First-principles data

At the r²SCAN level, AlLaPd (Pnma) shows an aluminum 3p occupation number per atom of 2.1 and an aluminum 3p band centre (filled states only, Fermi level at zero) of -2.43 eV.
According to r²SCAN, AgMg$_2$Ni$_2$Zn$_5$ (P4/mbm) has a nickel 3d occupation number per atom of 9.1, a nickel 3d band centre (filled states only, Fermi level at zero) of -1.87 eV, a silver 4d occupation number per atom of 9.9, a silver 4d band centre (filled states only, Fermi level at zero) of -5.47 eV, a zinc 3d occupation number per atom of 10 and a zinc 3d band centre (filled states only, Fermi level at zero) of -7.71 eV.
According to r²SCAN, Eu7H12Br2 (P-6) has a bromine 4p occupation number per atom of 5.2 and a centre of gravity of the occupied Br 4p states with respect to the top of the valence band of -5.84 eV.
According to r²SCAN, RhSc$_3$Zn (Cmcm) has a scandium 3d occupation number per atom of 1.9, a scandium 3d band centre (filled states only, Fermi level at zero) of -1.65 eV, a rhodium 4d occupation number per atom of 8.4, a rhodium 4d band centre (filled states only, Fermi level at zero) of -2.75 eV, a zinc 3d occupation number per atom of 9.9 and a zinc 3d band centre (filled states only, Fermi level at zero) of -7.45 eV.
According to r²SCAN+U, MgO$_8$V$_4$ (C2) has a vanadium 3d occupation number per atom of 3.0, a centre of gravity of the occupied V 3d states with respect to the top of the valence band of -3.29 eV, an oxygen 2p occupation number per atom of 5.0 and a centre of gravity of the occupied O 2p states with respect to the top of the valence band of -4.48 eV.
According to r²SCAN, Y3PdGa3 (C2/m) has an yttrium 4d occupation number per atom of 1.9, an yttrium 4d band centre (filled states only, Fermi level at zero) of -1.84 eV, a palladium 4d occupation number per atom of 9.2, a palladium 4d band centre (filled states only, Fermi level at zero) of -3.34 eV, a gallium 4s occupation number per atom of 1.1 and a gallium 4s band centre (filled states only, Fermi level at zero) of -6.31 eV.
At the r²SCAN level, TaV$_5$W$_6$ (Immm) shows a tantalum 5d occupation number per atom of 4.1, a tantalum 5d band centre (filled states only, Fermi level at zero) of -2.33 eV, a vanadium 3d occupation number per atom of 3.9, a vanadium 3d band centre (filled states only, Fermi level at zero) of -1.57 eV, a tungsten 5d occupation number per atom of 5.0 and a tungsten 5d band centre (filled states only, Fermi level at zero) of -2.16 eV.
At the r²SCAN level, CoLa$_2$Si$_3$ (P6/mmm) shows a lanthanum 5d occupation number per atom of 2.2, a lanthanum 5d band centre (filled states only, Fermi level at zero) of -2.36 eV, a lanthanum 4f occupation number per atom of 0.2, a lanthanum 4f band centre (filled states only, Fermi level at zero) of -1.63 eV, a cobalt 3d occupation number per atom of 7.9 and a cobalt 3d band centre (filled states only, Fermi level at zero) of -1.64 eV.
At the r²SCAN level, GaPdY$_4$ (C2/c) shows a gallium 4p occupation number per atom of 2.6 and a gallium 4p band centre (filled states only, Fermi level at zero) of -1.56 eV.
According to r²SCAN, Al$_9$Rh$_3$Sc$_2$ (C2/c) has a scandium 3d occupation number per atom of 2.0, a scandium 3d band centre (filled states only, Fermi level at zero) of -1.76 eV, a rhodium 4d occupation number per atom of 8.5, a rhodium 4d band centre (filled states only, Fermi level at zero) of -3.15 eV, an aluminum 3p occupation number per atom of 2.2 and an aluminum 3p band centre (filled states only, Fermi level at zero) of -3.52 eV.
At the r²SCAN+rVV10 level, C$_{16}$H$_{13}$NO$_4$ (P-1) shows a nitrogen 2p occupation number per atom of 1.8 and a centre of gravity of the occupied N 2p states with respect to the top of the valence band of -8.35 eV.
At the r²SCAN+rVV10 level, Na3Ac2BiS6 (C2/m) shows a bismuth 6s occupation number per atom of 2.0, a centre of gravity of the occupied Bi 6s states with respect to the top of the valence band of -9.22 eV, a bismuth 6p occupation number per atom of 2.1, an actinium 6d occupation number per atom of 1.8, an actinium 5f occupation number per atom of 0.5 and a centre of gravity of the occupied Ac 5f states with respect to the top of the valence band of -2.38 eV.